compound & symmetry & system & theory & average DOS within approximately ±0.4 eV of the Fermi level [states/eV per atom] \\
\hline
Be4HfTi3Si4 & P2/m & +4.5% shear strain between [010] and [001] & WC & 0.276 \\